Computed values

rev-vdW-DF2 run on Q³ α-cristobalite SiO2(101) surface (4.9 SiOH nm⁻²), band of the O-H stretch of weakly hydrogen-bonded OH bonded to Si (the higher in wavenumber of 2 such; 3 modes per cell) at the reacting site before the step O-H* + Si(nPr)(OMe)3 → O-Si(nPr)(OMe)2* + MeOH, simulation cell of 1.6 nm² (remark: not checked against measurements) finished: infrared intensity (per cell, field normal to the surface) = 7.3 km/mol